First-principles data

Q: What does DFT-r2SCAN give for ThPd2 (space group I4/mmm)?
A: The magnetic moment per atom is 0.00 μB/atom.

Q: What does rev-vdW-DF2 give for MgGaF3 (space group Pm-3m)?
A: The mass per unit volume is 3.86 g/cm3 and the energy above the convex hull of competing phases is 81 meV atom⁻¹.

Task: estimate the DFT-r2SCAN result for BaZnSbH (space group P3m1).
Answer: calculated Kane energy at the minimum direct band gap 10.64 eV and calculated absorption onset offset E_onset − Eg 0.27 eV

Q: What does r²SCAN+rVV10 give for BaGeP2S6 (space group Pc)?
A: The largest squared coupling factor of the longitudinal thickness mode is 4.3 %, the highest longitudinal piezoelectric stress constant is 0.44 C/m², the highest e31,f of a substrate-clamped film is 0.13 C/m², the (e31,f²/ε)_max is 0.2 GPa, the hydrostatic charge constant (dh) is 8.6 pC/N and the k²_max (thickness-shear mode) is 2.8 %.